formula	symmetry	theory	result
Al1 S1	No. 10	HSE06	theoretical smallest valence-to-conduction band separation at the same k-point 2.85 eV
Cr1 O5 W1	No. 85	r²SCAN+U	theoretical smallest valence-to-conduction band separation at the same k-point 1.31 eV; theoretical band gap in the presence of spin-orbit coupling 1.25 eV
NaLiHgGeSe4	I-4	HSE06	theoretical smallest valence-to-conduction band separation at the same k-point 2.31 eV; theoretical band gap in the presence of spin-orbit coupling 2.24 eV
Al1 Be1 N1 O3 Si1	No. 176	HSE06	theoretical smallest valence-to-conduction band separation at the same k-point 6.61 eV